DFT results

When outward H diffusion at W(110) (from the most stable absorbed state of H at depth 2.15–4.3 Å to that at depth ≤ 2.15 Å, at 1.8 atoms/nm², tunneling ignored) is calculated with RPBE + harmonic transition-state theory on rescaled rev-vdW-DF2 geometries and vibrations, the base-10 logarithm of the rate constant in s⁻¹ at 200 °C is 8.9, the base-10 logarithm of the rate constant in s⁻¹ at 300 °C is 9.7 and the base-10 logarithm of the rate constant in s⁻¹ at 400 °C is 10.2.
We ran transition-state theory on PBE0-D3(BJ) with Lindemann falloff on the gas-phase reaction NHCHCHNH → NHCHCN + H2 (remark: the same calculation in ωB97M-V missed its lab check on main-group rates) and found that its log₁₀ of the unimolecular rate constant k_uni (s⁻¹) at 300 °C in 100 Pa of N2 is -22.0.
We ran rev-vdW-DF2 + harmonic transition-state theory on outward migration of hydrogen at the Al/Rh-terminated (110) surface of RhAl (H coverage 1.3 nm⁻², lowest-energy subsurface site (depth ≤ 2.15 Å) → lowest-energy adsorption site, no tunneling correction) (remark: not checked against measurements) and found that its base-10 logarithm of the rate constant in s⁻¹ at 200 °C is 12.9, its base-10 logarithm of the rate constant in s⁻¹ at 300 °C is 13.0 and its base-10 logarithm of the rate constant in s⁻¹ at 400 °C is 13.0.
When O penetration into Ta(110) (1.6 O/nm², most stable site at depth ≤ 2.15 Å → most stable site at 2.15–4.3 Å depth) is calculated with r2SCAN+rVV10 + harmonic transition-state theory on rescaled rev-vdW-DF2 geometries and vibrations, the base-10 logarithm of the rate constant in s⁻¹ at 200 °C is 2.9, the base-10 logarithm of the rate constant in s⁻¹ at 300 °C is 4.6 and the base-10 logarithm of the rate constant in s⁻¹ at 400 °C is 5.8.
When outward C diffusion at RuAl(100) (Al-terminated) (C areal density 1.4 nm⁻², from the energetically preferred site 2.15–4.3 Å below the surface to that in the top 2.15 Å) is calculated with r2SCAN+rVV10 + harmonic transition-state theory on rescaled rev-vdW-DF2 geometries and vibrations (remark: not checked against measurements), the base-10 logarithm of the rate constant in s⁻¹ at 200 °C is -12.0, the base-10 logarithm of the rate constant in s⁻¹ at 300 °C is -7.6 and the base-10 logarithm of the rate constant in s⁻¹ at 400 °C is -4.5.
When H out-diffusion at the Si-terminated C54-TiSi2(111) surface (axes a < b < c, 1.5 H atoms/nm², from its most stable site up to 2.15 Å deep to that on the surface, no tunneling) is calculated with r2SCAN+rVV10 + harmonic transition-state theory on rescaled rev-vdW-DF2 geometries and vibrations (remark: not checked against measurements; the clean surface is partly reconstructed; almost no barrier, so only a formal rate), the base-10 logarithm of the rate constant in s⁻¹ at 200 °C is 12.9, the base-10 logarithm of the rate constant in s⁻¹ at 300 °C is 12.9 and the base-10 logarithm of the rate constant in s⁻¹ at 400 °C is 12.9.
When the reaction In-O + H2O → In-OH + H-O of one molecule with one In-O bond in In2O3 in non-crystalline form (at one representative 2.23 Å In–O bond, attacked In coordinated by 6 O, leaving O by 4 In at 101°, 103° and 114° to that bond) is calculated with transition-state theory on r2SCAN+rVV10 (remark: not checked against measurements; a learned potential made the glass; other bonds change too; may be several orders of magnitude too high; the search is unsure in glasses with a metal; includes the molecule's move from another atom, where it may react more easily; rough, as the saddle's unstable mode wasn't resolved; no tunnelling or back reaction), the intrinsic rate constant at 25 °C with the molecule in place at the bond (log10 of the value in s⁻¹) is -9.6.
When the gas-phase reaction cyclo[C(CH3)(SiCl3)CHCHCHCH] → cyclo[C(CH2)CHCHCHCH] + SiHCl3 is calculated with transition-state theory on CCSD(T)//PBE0-D3(BJ) with Lindemann falloff (remark: the same calculation in ωB97M-V missed its lab check on main-group rates), the log₁₀ of the unimolecular rate constant k_uni (s⁻¹) at 300 °C in 100 Pa of N2 is -18.5.
When the reaction Al-O + H2 → Al-H + H-O of one molecule with one Al-O bond in amorphous Al2O3 (at one 1.79 Å bond picked as typical, with the attacked Al bonded to 5 O, and the leaving O to 3 Al at angles of 121° and 129° to the bond) is calculated with transition-state theory on r2SCAN+rVV10 (remark: not checked against measurements; a learned potential made the glass; may be several orders of magnitude too high; the search is unsure in glasses with a metal; includes the molecule's move from another atom, where it may react more easily; rough, as the saddle's unstable mode wasn't resolved; the attacked bond doesn't fully break; a higher saddle may lie on the way; no tunnelling or back reaction), the intrinsic rate constant at 25 °C with the molecule in place at the bond (log10 of the value in s⁻¹) is -15.5.
We ran r2SCAN+rVV10 + harmonic transition-state theory on rescaled rev-vdW-DF2 geometries and vibrations on outward N diffusion at Ru(0001) (N coverage 5.2 nm⁻² (3 per cell), least strongly bound atom, lowest-energy site at depth 2.15–4.3 Å → lowest-energy subsurface site at depth ≤ 2.15 Å, others stay on the surface) (remark: not checked against measurements) and found that its base-10 logarithm of the rate constant in s⁻¹ at 200 °C is -2.0, its base-10 logarithm of the rate constant in s⁻¹ at 300 °C is 0.6 and its base-10 logarithm of the rate constant in s⁻¹ at 400 °C is 2.4.
We ran transition-state theory on ωB97M-V//PBE0-D3(BJ) with Lindemann falloff on the gas-phase reaction SiF(CH3)3 → SiF(CH2)(CH3) + CH4 (remark: this method missed its lab check on main-group rates) and found that its log₁₀ of the unimolecular rate constant k_uni (s⁻¹) at 300 °C in 100 Pa of N2 is -19.9.
When the reaction Si-O + NH3 → Si-NH2 + H-O of one molecule with one Si-O bond in organosilicate glass (SiCOH) with CH2 as a quarter of its bridges (modelled as Si32C16O48H32) (at one 1.62 Å bond picked as typical, with the attacked Si bonded to 4 O, and the leaving O to 2 Si at an angle of 136° to the bond) is calculated with transition-state theory on r2SCAN+rVV10 (remark: not checked against measurements; the glass is a bond-switching model; may be several orders of magnitude too high; no tunnelling or back reaction), the intrinsic rate constant at 25 °C with the molecule in place at the bond (log10 of the value in s⁻¹) is -23.0 and the base-10 logarithm of the per-bond reaction rate in s⁻¹ under equilibrium with the gas phase (p = 1 bar, T = 25 °C) is -29.2.
When H penetration into Rh(111) (the most weakly bound atom of an adsorbed layer of 14.2 H atoms/nm² (8 per cell), with the others left on the surface, from its most stable site up to 2.15 Å deep to that 2.15 to 4.3 Å deep, no tunneling) is calculated with RPBE + harmonic transition-state theory on rescaled rev-vdW-DF2 geometries and vibrations (remark: not checked against measurements), the base-10 logarithm of the rate constant in s⁻¹ at 200 °C is 7.1, the base-10 logarithm of the rate constant in s⁻¹ at 300 °C is 8.1 and the base-10 logarithm of the rate constant in s⁻¹ at 400 °C is 8.8.
When inward F diffusion at stepped Mo(321) (1.8 F/nm², most stable site at depth ≤ 2.15 Å → most stable site at 2.15–4.3 Å depth) is calculated with rev-vdW-DF2 + harmonic transition-state theory (remark: not checked against measurements; a host atom moved far off its site), the base-10 logarithm of the rate constant in s⁻¹ at 200 °C is 3.4, the base-10 logarithm of the rate constant in s⁻¹ at 300 °C is 5.0 and the base-10 logarithm of the rate constant in s⁻¹ at 400 °C is 6.1.
When the reaction Nb-O + H2O → Nb-OH + H-O of one molecule with one Nb-O bond in amorphous Nb2O5 (at one 1.91 Å bond picked as typical, with the attacked Nb bonded to 5 O, and the leaving O to 2 Nb at an angle of 151° to the bond) is calculated with transition-state theory on r2SCAN+rVV10 (remark: not checked against measurements; a learned potential made the glass; other bonds change too; the search is unsure in glasses with a metal; includes the molecule's move from another atom, where it may react more easily; the attacked bond doesn't fully break; no tunnelling or back reaction), the intrinsic rate constant at 400 °C with the molecule in place at the bond (log10 of the value in s⁻¹) is 2.5 and the intrinsic rate constant at 900 °C with the molecule in place at the bond (log10 of the value in s⁻¹) is 6.9.
We ran rev-vdW-DF2 + harmonic transition-state theory on inward diffusion of O at the ferromagnetic Ni(111) surface (2.1 O/nm², most stable site at depth ≤ 2.15 Å → most stable site at 2.15–4.3 Å depth) and found that its base-10 logarithm of the rate constant in s⁻¹ at 200 °C is -5.9, its base-10 logarithm of the rate constant in s⁻¹ at 300 °C is -2.7 and its base-10 logarithm of the rate constant in s⁻¹ at 400 °C is -0.4.